According to r²SCAN+rVV10, calcite-type InBO3 (R-3c) has a formation energy from the elements of -2.3 eV atom⁻¹.

According to r²SCAN, the rhombohedral Ba<sub>3</sub>Y<sub>4</sub>O<sub>9</sub>(11-26) surface (#146) has a surface formation energy of 1.1 J m-2.